DFT results

Q: What does HSE06@PBE give for the antifluorite rubidium sulfide (111) surface (9.0 Å thin film)?
A: The calculated bandgap energy is 2.63 eV.